Calculated properties

[SOGGA] (010) ordered Cd₀.₈Hg₀.₂S₀.₈Se₀.₂ surface in Cm, #8, 6.2 Å thick film: ionisation energy = 5.66 eV
[r2SCAN] Al₆Cu₂CoRh in P3m1, #156, germanium on the aluminum site (next to 6 Al, 1 Co, 1 Cu and 3 Rh), substitution level 1/18: substitution energy = 0.57 eV